{"formula": "cubic indium oxide", "case": "N_O–V_In pair, charge +1, spin 1/2, on the In site with 6 O at a mean 2.19 Å, about C1 symmetry, nucleus: In with 6 O at 2.15 to 2.33 Å, 3.49 Å from the atom with the most spin", "xc": "r²SCAN on HSE06 geometries", "remark": "this charge is never the stable one; the isotropic part lacks core polarization", "isotropic ¹¹⁵In hyperfine coupling a [MHz]": 22.3, "axial ¹¹⁵In hyperfine coupling b (A∥ = a + 2b) [MHz]": 2.03}